Crystal, Case, Theory, Remark, Result
reaction Ti(CH3)* + H* → Ti* + CH4* on Si-terminated C54-TiSi2(111), -, harmonic transition-state theory on rev-vdW-DF2, "this method missed its lab check on barriers; the saddle is only one stage's, and another may be higher; DFT didn't follow the whole path", "log10(k_f/s⁻¹) at 200 °C, per site at unit coverages 8.0; log10(k_f/s⁻¹) at 300 °C, per site at unit coverages 8.7; log10(k_f/s⁻¹) at 400 °C, per site at unit coverages 9.2; log10 of the reverse rate coefficient in s⁻¹ per surface site at 300 °C, for unit coverages of the reacting species 8.0"
polar orthorhombic (space group No. 29) ZrO₂ co-substituted with La (12.5% of cation sites) and Ce (6.25% of cation sites) plus compensating O-site vacancies (3.12% of O sites), "no applied stress, random alloy modelled by one Zr₂₆La₄Ce₂O₆₂ SQS, single-domain, axis convention: 1 the longest axis, 3 parallel to P on the fluorite-referenced branch", GGA-PBEsol, not checked against measurements; the polar phase is strongly distorted, 33 component of the piezoelectric stress tensor e -0.61 C/m²; 31 component of the piezoelectric stress tensor e -0.11 C/m²; 32 component of the piezoelectric stress tensor e -0.63 C/m²; 15 component of the piezoelectric stress tensor e 0.26 C/m²; 24 component of the piezoelectric stress tensor e 0.60 C/m²
Si, "Hᵢ–V(Si) pair, spin magnetic moments of 0 and 1 μB in charge states +1 and 0, respectively", HISS, -, configuration coordinate displacement ΔQ for the +1/0 transition 4.08 amu^½ Å; largest single-atom relaxation between charge states +1 and 0 0.41 Å
polar orthorhombic (Pca21) ZrO2 with Ba on 3.12% of the cation sites and compensating vacancies on 1.56% of the O sites, "(001) film at -1% biaxial strain, one quasi-random Zr31BaO63 cell, uniform polarization reversal with oxygen crossing the cation planes, through Pbcm", HSE06 on r2SCAN+rVV10 geometries, -, computed VBM–CBM gap (at the transition state) 4.99 eV